DFT results

| formula | space group | system | theory | remark | result | experimental value |
|---|---|---|---|---|---|---|
| GePdPtSi | Pm | -1.2% [001] uniaxial strain | r2SCAN meta-GGA | - | average volume per atom 16 Å³ per atom | - |
| ZrSi3C3Sn | P3m1 | - | PET-OMAD-S (machine-learned potential) | without LO-TO splitting | maximum zone-center phonon frequency (no LO-TO splitting) 856 cm^-1 | - |
| CoPt2Si6 | I4/mmm | - | GGA-PBE | - | density of states within about 0.2 eV of the Fermi energy 0.172 states/eV per atom; Hill shear modulus 43.12 GPa; E_VRH 118.4 GPa; C11 229.3 GPa; C12 85.01 GPa; C13 140.7 GPa | - |
| tetragonal rutile O2Sn | - | - | B3LYP | - | computed bandgap energy 3.1 eV | band gap = 3.54 eV (tetragonal, 300 K) |
| Ga4Se3Te3 | Pm | - | HSE06 hybrid DFT | - | computed minimum direct band gap 0.665 eV | - |
| AuCoFePd | Pmmm | with the lattice vectors of FeCoPdNi | BLYP | - | density of states within about 0.2 eV of the Fermi energy 0.827 states/eV per atom; Fermi-surface average of v_F 3.395 10⁵ m/s; spin polarization around the Fermi energy -69.21 %; largest on-site spin moment 2.739 μB | - |
| InN2Y | I4_1/amd | - | GGA-PBE | - | lowest optical phonon frequency at Γ (imaginary shown as negative) 112.3 cm^-1 | - |
| Au5Pb2O6 | P-31m | - | GGA-PBEsol | - | density of states within about 0.4 eV of the Fermi energy 0.298 states/eV per atom | - |
| Cu3Ni | R-3m | +1% (0001) biaxial strain | GGA-PBEsol | - | average volume per atom 11 Å³ per atom | - |
| K2NbO6Ta | Amm2 | - | SevenNet-0 (machine-learned potential) | - | average volume per atom 13 Å³ per atom | - |
| VPt3 | Pm-3m | - | GGA-PBEsol | - | Debye temperature from elastic constants 357.5 K | - |
| Cd3SSeTe | P3m1 | - | GGA-PBE | - | bulk modulus B 43 GPa | - |